DFT results

r2SCAN on r2SCAN+rVV10 geometries predicts that a freestanding Hf0.5Zr0.5O2 membrane with (001) faces and 2 cation layers, derived from the polar oIII polymorph (Pca2_1) ([001] polar axis, Hf and Zr on alternating atomic planes, coverage per 26 Å² of 1 OH⁻ (positive face) and 1 H⁺ (negative face)) (remark: not checked against measurements; it may have no barrier to the lower form; sensitive to the arrangement of H; only metastable) has a ΔE_vac (P+ surface minus P− surface) of 0.38 eV.
r2SCAN on r2SCAN+rVV10 geometries gives a freestanding ZrO2 membrane with (011) faces and 6 cation layers, derived from the polar oIII polymorph (Pca2_1) (c as the polar axis, uptake of 3 H2O per surface plus transfer of 1 H⁺ from the positive to the negative surface, cell area 38 Å²) (remark: not checked against measurements; sensitive to the arrangement of H) a ΔE_vac (P+ surface minus P− surface) of 0.28 eV.
r2SCAN+rVV10 predicts that a free-standing (101) film of 6 cation layers cut from polar orthorhombic (Pmn21) HfO2 (indexed on a 3.4 × 5.1 × 3.8 Å cell, with 1 × (OH⁻ added on the positive face and H⁺ added on the negative face) per 26 Å² cell, faces named by its polarization as cut) (remark: not checked against measurements; the film left that phase as it relaxed, and what it became depends on the search; sensitive to the arrangement of H) has a ΔE_vac (P+ surface minus P− surface) of 0.41 eV.
r2SCAN on r2SCAN+rVV10 geometries gives a free-standing (0001) film of 6 cation layers cut from wurtzite (P63mc) AlN (bare) (remark: not checked against measurements; unsure, as the film's gap is nearly or fully closed in r2SCAN+rVV10; it may have no barrier to the lower form; only metastable) a ΔE_vac (P+ surface minus P− surface) of -1.91 eV.
r2SCAN on r2SCAN+rVV10 geometries gives a free-standing wurtzite (P6_3mc) GaN(0001) slab with 5 cation layers (pristine surface) (remark: not checked against measurements; unsure, as the film's gap is nearly or fully closed in r2SCAN+rVV10; it may have no barrier to the lower form; only metastable) a ΔE_vac (P+ surface minus P− surface) of -2.51 eV.